Computed values

## CdZn$_2$SeTe$_2$ (I$\bar{4}$m2)
DFT-PBEsol results
bulk modulus: 51 GPa

## zinc-blende aluminum phosphide, (001) biaxial strain, ε = -2%
DFT-PBEsol results
bulk modulus: 94 GPa
measured: unstrained AlP (F-43m): bulk modulus 95 GPa